Q: What does r2SCAN+D3(BJ)-ATM give for InGa2AlP4 in R3m?
A: The computed smallest direct gap is 1.667 eV.